Calculated properties

Cd$_{2}$SSe(11$\bar{2}$0) [P3m1, no. 156] (8.4 Å thin film) was studied in LAK, where its ionization energy equals 6.34 eV.